Calculated properties

With HSE06+D3, we obtain for Cl6 Hf1 Hg2 in No. 2 a computed band gap of 3.6 eV. With r²SCAN, we obtain for ordered ZnTe0.25S0.75 in No. 121 a volume of 22 Å³/atom. With r2SCAN+rVV10, we obtain for Cl1 Rh1 Te1 in No. 12 a volume of 24 Å³/atom. Calculations on bismoclite (BiOCl) in P4/nmm with HSE (remark: without LO-TO splitting) yield a highest zone-center phonon of 508 cm-1. With Boltzmann equation in r2SCAN+rVV10, we obtain for Li1 P5 Si2 in No. 12 (temperature: 300) a mean lattice thermal conductivity at 300 K by the Boltzmann equation in r2SCAN of 5.12 W/(m K). Calculations on Na2PtH2 in Immm with r²SCAN yield a resistivity at 300 K of 36 μΩ cm. With PBEsol, harmonic, we obtain for Er1 Mg3 in No. 225 a lowest optical phonon at Γ (negative if imaginary) by PBEsol of 159 cm⁻¹, a highest phonon at Γ without the LO shift by PBEsol of 241 cm⁻¹, a lowest phonon among the waves that double the cell (negative if imaginary) by PBEsol of 47 cm⁻¹, a most imaginary phonon (negative, or 0 if there is none) by PBEsol of 0 cm⁻¹, a top of the phonon spectrum by PBEsol of 244 cm⁻¹ and a mean phonon frequency by PBEsol of 165 cm⁻¹. Experiment gives As2 Zn1 (P21/c) an electron mass of 0.35 m_e (monoclinic). Calculations on As2 Zn1 in No. 14 with r2SCAN+rVV10 yield an electron effective mass of 0.17 m_e. With phonons alone in r2SCAN, at 300 K, we obtain for BaAgPb in P-6m2 a mean free path of electrons at 300 K in r2SCAN of 10.7 nm. Calculations on Ca2Mg14Ag3 in R-3m with GGA-PBEsol yield a magnetic moment of 0.0 μB/atom. With r²SCAN, we obtain for B4 Hf3 Sc1 Sn2 in No. 156 a volume of 15 Å³/atom. In experiments on Na2 O7 Ti3 (P21/m), the optical gap is 3.7 eV (pristine, undoped, UV-vis diffuse reflectance). Calculations on Na2 O7 Ti3 in No. 11 with HSE yield a computed least direct gap of 4.84 eV. Calculations on Sn2(PO4)(OH) in P1 (wavelength: 1064) with crystal optics for second-harmonic generation (r2SCAN+rVV10's bands, shifted to HSE06's gap) yield a walk-off of the best phase-matched direction at 1064 nm of 6.0 degrees, a birefringence at 1064 nm of 0.242 and a shortest phase-matched harmonic of 412 nm. With r²SCAN, we obtain for ordered Zr2.5Ti0.5Te in No. 5 a spin polarisation of the current, negative for the minority spin of 0.0 %, a lowest plasma frequency of any direction of 1.15 eV, a highest plasma frequency of any direction of 1.62 eV, a resistivity times mean free path of 40.8 10⁻¹⁶ Ω m², a resistivity times mean free path, along the best axis of 32.1 10⁻¹⁶ Ω m² and a resistivity times mean free path, along the worst axis of 54.6 10⁻¹⁶ Ω m². With phonons alone in PBEsol, at 300 K, we obtain for Cu1 Lu1 Sn1 in No. 216 a mean free path of electrons at 300 K of 22.5 nm. Calculations on Ge1 Pt2 in No. 139 with isotropic Eliashberg theory in PBEsol yield a superconducting temperature by isotropic Eliashberg theory of 0.0 K. With PBEsol, an upper bound, we obtain for Dy1 O6 Pb2 Ta1 in No. 146 a depth of the polar well of 7.9 meV per atom and a barrier to reversing the polarisation of 7.9 meV per atom. Calculations on ZrGeTe4 in Cmc21 with r2SCAN+rVV10 yield a formation energy of -0.6 eV/atom. Calculations on GaRhO3 in P63/mmc with r²SCAN yield a magnetic moment of 0.0 μB/atom. Calculations on Ag1 Li2 Pb1 in No. 225 with isotropic Eliashberg theory in PBEsol yield a superconducting temperature by isotropic Eliashberg theory of 1.9 K. Calculations on lithium niobate-type MgTiO3 (temperature: 600) with Boltzmann equation in PET-MAD, on a structure that the potential relaxed and DFT didn't yield a mean lattice thermal conductivity at 600 K by the Boltzmann equation in a learned potential of 6.44 W/(m K), a lattice thermal conductivity in its best direction at 600 K by the Boltzmann equation in a learned potential of 6.71 W/(m K), a lattice thermal conductivity in its worst direction at 600 K by the Boltzmann equation in a learned potential of 5.91 W/(m K), a ratio of the best direction's lattice thermal conductivity to the worst's at 600 K by the Boltzmann equation in a learned potential of 1.14, a mean lattice thermal conductivity with one isotope of each element at 600 K by the Boltzmann equation in a learned potential of 6.47 W/(m K) and a mean width of the phonons, as a share of their frequency, at 600 K by the Boltzmann equation in a learned potential of 3.2 %. Calculations on Cl1 La1 S1 in No. 129 with r2SCAN+D4 yield a static dielectric constant of 14. Calculations on HfNI in R-3m with r2SCAN+D4, averaged at 300 K yield a mean hole mass of 0.72 mₑ. With HSE, we obtain for Co2 H1 K1 O4 in No. 164 a computed band gap of 4.0 eV.